Computed values

[r²SCAN+rVV10] Si(100)-(2×1), with one H on each dimer atom, band of the bend of SiH bonded to three Si (8 modes per cell) at the reacting site after the step Si-H* + MoCl5 → Si-MoCl4* + HCl, 1.2 nm² cell (remark: not checked against measurements; this method's intensities are noisy on Si and Ge, and weak ones by twofold or more; the product may have lower forms): IR intensity per cell with the field normal to the surface = 1.0 km/mol